{"compound": "LaFe2CoC (lanthanum iron cobalt carbide)", "space_group": "P4/mmm", "method": "PBEsol+DMFT", "largest paramagnetic-state d-shell local moment at long times [μB]": 1.471, "largest unscreened (instantaneous) d-shell local moment [μB]": 2.172, "QP mass enhancement": 3.285}
{"compound": "Pd5Si (palladium silicide)", "space_group": "C2/m", "method": "PBEsol+DMFT", "largest paramagnetic-state d-shell local moment at long times [μB]": 0.021, "largest unscreened (instantaneous) d-shell local moment [μB]": 0.690, "QP mass enhancement": 1.051}